Calculated properties

Q: What does ωB97X-D3(BJ) give for gaseous AlF3⁺ (doublet, cation of: aluminium trifluoride)?
A: The smallest aluminum–fluorine internuclear separation (central atom to ligand) is 1.593 Å, the maximum Al–F distance (central atom to ligand) is 1.707 Å, the smallest fluorine–aluminum–fluorine angle is 73 ° and the ∠(F–Al–F)_max is 144 °.

Q: What does RPBE//rev-vdW-DF2 give for cyclo[C(CHCH3)CHCHCHCH] adsorbed on Ru(10-11) (remark: the same calculation in rev-vdW-DF2 missed its lab check)?
A: The ΔE_ads (negative for stable adsorption) is -1.92 eV and the formation energy referenced to gas-phase CH4 and H2 is 7.11 eV.

Q: What does DD-RSH-CAM + a hydrogenic model with r2SCAN's band mass give for a Si atom occupying an Al lattice site in GaAl7N8 [Cm, no. 8] (an ordered alloy, on the 4b site with 4 N neighbours at a mean 1.89 Å) (remark: this method missed its lab check)?
A: The (0/+1) donor level above the valence band is 5.93 eV and the (0/+1) donor level below the conduction band is 0.06 eV.

Q: What does r2SCAN give for Ta at the Σ5 symmetric tilt GB in bcc Mo with boundary plane (310) and tilt axis [001] (substituting for Mo, 1.27 solute atoms per nm²) (remark: the solute's site lies off the boundary plane)?
A: The shortest Ta–Mo interatomic distance is 2.68 Å, the Bader charge of the Ta solute is 0.62 e and the dilation normal to the GB plane relative to the clean GB is 0.02 Å.

Q: What does HSE06 + Boltzmann transport with a constant mean free path give for Ta [Im-3m] (r2SCAN structure) (remark: the same calculation in r2SCAN missed its lab check)?
A: The apparent carrier concentration from the magnitude of the mean Hall coefficient at 295 K is 6.58 ×10²² cm⁻³ and the 295 K Hall mobility per nm of MFP is 2.12 cm2/V·s.

Q: What does LAK on r2SCAN geometries give for an O atom (of a hydroxyl; neighbours Zn at 1.92 Å (which has 4 O), In at 2.18 Å (5 O); H at 0.990 Å; 0.99 Å from the defect) at interstitial H (charge +1; as a hydroxyl; nearest metals Zn at 2.4 Å, In at 2.5 Å, Ga at 2.5 Å, Ga at 2.5 Å and Zn at 2.6 Å) in amorphous mixed oxide of indium, gallium and zinc in the atomic proportions 2:1:2 (remark: such values missed their lab check; a learned potential made the glass)?
A: The C_Q (e²qQ/h) of ¹⁷O is -5.42 MHz and the quadrupolar asymmetry is 0.23.

Q: What does rev-vdW-DF2 give for CH3 adsorbed on Rh(111) with an Cl precoverage of 6.0 nm⁻² (1.01 nm² cell)?
A: The d(C_ads–Rh_surf), shortest is 2.09 Å and the C–H bond length in the adsorbate is 1.10 Å.

Q: What does TASK give for FeB-type HfSi [Pnma, no. 62] (remark: not checked against measurements)?
A: The AFS (sum of spin-up and spin-down) is 9.41 Å⁻², the average carrier speed at the Fermi level is 6.14 ×10⁵ m/s and the Fermi-level DOS per atom is 0.167 states/(eV atom).

Q: What does ωB97M-V//r2SCAN+rVV10 give for AlMe2Cl adsorbed on α-quartz SiO2(0001) with 9.7 F per nm² (coverage 0.70 per nm², intact) (remark: not checked against measurements; at best metastable, as a reacted form is lower in r2SCAN+rVV10)?
A: The E(adsorbate/surface) − E(surface) − ½E([AlMe2Cl]2) is 0.14 eV.

Task: estimate the r2SCAN on r2SCAN+rVV10 geometries result for an F atom (bonded to C, and to Ti of the surface; F-C 1.33 Å, F-surface Ti 2.41 Å) of intact adsorbed hexafluorobutadiene on clean (001) face of TiSi2 in the C54 structure (coverage 0.64 per nm²) (remark: the thin slab distorts; the surface is metastable, as it has a lower form; at best metastable, as a reacted form is lower).
Answer: F Bader charge (ground state) -0.71 e, Bader charge on F in the core-hole state, including the charge of the hole -0.03 e and screening electrons gained by the adsorbate with the core hole (Bader count, which overstates charge transfer) 0.57

Task: estimate the RPBE//rev-vdW-DF2 result for the reaction CoO(iPr-amd)* → CoO* + iPr-amd* on Co(0001) (iPr-amd: N,N'-diisopropylacetamidinate).
Answer: activation energy from the adsorbed reactant 1.11 eV

Task: estimate the scalar-relativistic r2SCAN result for the titanium–tantalum neutral-atom pair in isolation (lowest electronic state found, spin-unrestricted).
Answer: Nα − Nβ at R = 1.3 Å 1, Nα − Nβ at R = 1.4 Å 1, Nα − Nβ at R = 1.8 Å 3 and Nα − Nβ at R = 2 Å 3

Q: What does HSE06-D3(BJ)//r2SCAN+rVV10 give for the reaction Si3H8(g) → Si2H5* + SiH3* (dissociative adsorption) at two bonded surface atoms (bare Si and bare Si) on otherwise H-passivated Si(110) surface (1.25 nm² cell) (remark: not checked against measurements)?
A: The E_ads before reaction (negative = bound) is -0.84 eV and the energy of reaction, from isolated reactants to product is -2.81 eV.

Q: What does HSE06 on r2SCAN geometries give for Ti-doped InGaZnO4 (R3m, 25% of Zn sites substituted, 3.1×10²¹ cm⁻³) (crystal with Ga and Zn in separate layers, periodic array of neutral dopants, at the undoped r2SCAN lattice, no spin-orbit coupling) (remark: not checked against measurements; dopant states pin the Fermi level, so the carrier count is an estimate; the valence band edge is ill-defined)?
A: The mean energy of the lowest majority-spin Ti d level in the conduction band (above the valence band edge) is 3.82 eV, the bottom of the lowest majority-spin Ti d level in the conduction band (above the valence band edge) is 3.79 eV, the top of the lowest majority-spin Ti d level in the conduction band (above the valence band edge) is 3.89 eV, the occupation of the lowest conduction-band Ti d level in the majority spin channel is 100 % and the share on Ti of the lowest majority-spin Ti d level in the conduction band is 85 %.

Q: What does LAK on r2SCAN geometries give for a Zn atom (neighbours O at 1.89, 1.90, 2.12 and 2.19 Å; nearest metal Ga at 2.87 Å; 3.87 Å from the defect) at an O vacancy (charge +1; the missing O was bonded to 2 Ga and 1 Zn; nearest metals Ga at 1.9 Å, Ga at 1.9 Å, Zn at 2.8 Å, Ga at 3.2 Å and Ga at 3.3 Å) in amorphous mixed oxide of indium, gallium and zinc in the atomic proportions 1:3:2 (remark: a learned potential made the glass; this form is never the stable one in HSE06)?
A: The s-orbital spin population in the atom's PAW sphere is -0.001 electrons, the on-site p spin magnetisation within the PAW radius is -0.001 electrons and the d-orbital spin population in the atom's PAW sphere is 0.001 electrons.

Task: estimate the scalar-relativistic r2SCAN result for the argon–indium neutral-atom pair in isolation (lowest electronic state found, spin-unrestricted).
Answer: Nα − Nβ at R = 3.25 Å 1